* splitting of Nb(CH3)Cl2* into NbCl2* and CH3* on the NbSi2(10-12) surface with silicon as the outermost layer: rev-vdW-DF2 Nb-C distance in the transition state (breaking bond) 3.29 Å, magnitude of the transition state's imaginary frequency (rigid slab) 144 cm-1, net Bader charge on the adsorbate in the transition state -0.45 e, zero-point correction to the forward barrier -0.03 eV